Calculated properties

tetragonal intermetallic Ti2ZrRh (P4/mmm, tetragonal) by PET-OMat-S (machine-learned potential) → E_form -0.40 eV atom⁻¹
orthorhombic intermetallic CaCuAg (Imma, orthorhombic) by DFT (PBEsol) → E_form -0.15 eV atom⁻¹
hexagonal intermetallic Ru4CuAl5 (P-6m2, hexagonal) by MACE-MPA-0 (machine-learned potential) → E_form -0.41 eV atom⁻¹
rhombohedral yttrium gallium hydride YGaH6 (R-3m, rhombohedral) by vdW-DF2 → E_form 0.04 eV atom⁻¹
trigonal hafnium titanium carbide HfTi5C6 (P-3m1, trigonal) by DFT (PBEsol) → E_form -0.91 eV atom⁻¹
Ba3FeNb2O9 (P-3m1) by MS0 (remark: doubtful: it includes the strain energy of another functional's geometry) → E_form -2.90 eV atom⁻¹
tetragonal intermetallic Mg6ZnGa (I4/mmm, tetragonal) by vdW-DF-cx (remark: doubtful: it includes the strain energy of another functional's geometry) → E_form -0.04 eV atom⁻¹
monoclinic AgAlSe2O8 (C2/m, monoclinic) by SevenNet-0 (machine-learned potential) → E_form -1.07 eV atom⁻¹
BaSr2H3O3Br3 (R3) by MACE-MPA-0 (machine-learned potential) → E_form -2.16 eV atom⁻¹
tetragonal intermetallic TiCuAl2 (P4/mmm, tetragonal) by PET-OMat-S (machine-learned potential) → E_form -0.39 eV atom⁻¹
cubic titanium silicide Ti3Si (Pm-3m, cubic) by DFT (r2SCAN) → E_form -0.45 eV atom⁻¹
cubic calcium cadmium silicide CaCdSi (F-43m, cubic) by DFT (PBEsol) → E_form -0.33 eV atom⁻¹